Computed values

BaZn2(BO3)2 in P2_12_12_1, #19 | r²SCAN | average atomic basin volume of barium from Bader analysis: 24.5 Å³ | average atomic basin volume of zinc from Bader analysis: 10.5 Å³ | average atomic basin volume of boron from Bader analysis: 1.6 Å³ | average atomic basin volume of oxygen from Bader analysis: 15.0 Å³
UGeH in Cmcm, #63 | r²SCAN | average atomic basin volume of uranium from Bader analysis: 20.8 Å³ | average atomic basin volume of germanium from Bader analysis: 21.4 Å³ | average atomic basin volume of hydrogen from Bader analysis: 6.1 Å³
La4InSb2 in I-42d, #122 | r2SCAN+rVV10 | average atomic basin volume of lanthanum from Bader analysis: 26.2 Å³ | average atomic basin volume of indium from Bader analysis: 41.5 Å³ | average atomic basin volume of antimony from Bader analysis: 42.0 Å³
Cu2Au4AlSn in R-3m, #166 | r²SCAN | average atomic basin volume of copper from Bader analysis: 11.8 Å³ | average atomic basin volume of gold from Bader analysis: 21.1 Å³ | average atomic basin volume of aluminum from Bader analysis: 6.1 Å³ | average atomic basin volume of tin from Bader analysis: 17.4 Å³
Cs4CaPb3F12 in Im-3m, #229 | r²SCAN | average atomic basin volume of cesium from Bader analysis: 36.7 Å³ | average atomic basin volume of calcium from Bader analysis: 11.8 Å³ | average atomic basin volume of lead from Bader analysis: 20.7 Å³ | average atomic basin volume of fluorine from Bader analysis: 17.5 Å³
ErYO2(OH)2 in Pm, #6 | r²SCAN | average atomic basin volume of erbium from Bader analysis: 12.7 Å³ | average atomic basin volume of yttrium from Bader analysis: 12.4 Å³ | average atomic basin volume of oxygen from Bader analysis: 14.1 Å³ | average atomic basin volume of hydrogen from Bader analysis: 2.5 Å³
Sr2CuZn4Si3 in P-4m2, #115 | r²SCAN | average atomic basin volume of strontium from Bader analysis: 18.0 Å³ | average atomic basin volume of copper from Bader analysis: 17.1 Å³ | average atomic basin volume of zinc from Bader analysis: 16.4 Å³ | average atomic basin volume of silicon from Bader analysis: 22.7 Å³
LaPd4Ag2 in I4/mmm | r²SCAN | average atomic basin volume of lanthanum from Bader analysis: 20.2 Å³ | average atomic basin volume of palladium from Bader analysis: 18.6 Å³ | average atomic basin volume of silver from Bader analysis: 16.6 Å³